Computed values

1. Ni2In-type SrF2 (P63/mmc): the Bethe-Salpeter equation for an X-ray absorption spectrum (on r²SCAN's bands) (remark: at one of F's 2 sites) BSE-calculated cross-section σ at the first peak of the fluorine K-edge NEXAFS spectrum 1.95 Mb
2. rhombohedral NF₃ (nitrogen trifluoride) (R3c): the Bethe-Salpeter equation for an X-ray absorption spectrum (on r²SCAN's bands) BSE-calculated cross-section σ at the first peak of the fluorine K-edge NEXAFS spectrum 4.79 Mb
3. triclinic Cl₃CsFGaO₃S (P1): the Bethe-Salpeter equation for an X-ray absorption spectrum (on r²SCAN's bands) BSE-calculated cross-section σ at the first peak of the fluorine K-edge NEXAFS spectrum 3.07 Mb
4. orthorhombic OF₂ (oxygen difluoride) (Aea2): the Bethe-Salpeter equation for an X-ray absorption spectrum (on r²SCAN's bands) BSE-calculated cross-section σ at the first peak of the fluorine K-edge NEXAFS spectrum 5.35 Mb
5. orthorhombic NO₂F (nitryl fluoride) (Cmc2₁): the Bethe-Salpeter equation for an X-ray absorption spectrum (on r²SCAN's bands) BSE-calculated cross-section σ at the first peak of the fluorine K-edge NEXAFS spectrum 3.81 Mb
6. Ba2ZrF8 (Pnma): the Bethe-Salpeter equation for an X-ray absorption spectrum (on r²SCAN's bands) BSE-calculated cross-section σ at the first peak of the fluorine K-edge NEXAFS spectrum 0.57 Mb
7. rhombohedral ClFO₃ (R3m): the Bethe-Salpeter equation for an X-ray absorption spectrum (on r²SCAN's bands) BSE-calculated cross-section σ at the first peak of the fluorine K-edge NEXAFS spectrum 3.76 Mb
8. CF4 (I-43m): the Bethe-Salpeter equation for an X-ray absorption spectrum (on r²SCAN's bands) BSE-calculated cross-section σ at the first peak of the fluorine K-edge NEXAFS spectrum 3.68 Mb